{"formula": "orthorhombic indium vanadate(110) surface", "case": "half a layer of In termination above O, from the bulk band edges", "xc": "HSE06 hybrid DFT", "ionization energy [eV]": 8.54}
{"formula": "N2 Sc1 Y1(100) surface", "sg": "P4/mmm", "case": "half a layer of YN termination above ScN, from the bulk band edges", "xc": "HSE06 hybrid DFT", "ionization energy [eV]": 3.17}